DFT results

According to PBE, CrB-type NbB (Cmcm, no. 63) has a magnetic moment of 0.00 μB per atom. At the r2SCAN level, ScWN3 (R-3, no. 148) shows a magnetic moment of 0.00 μB per atom.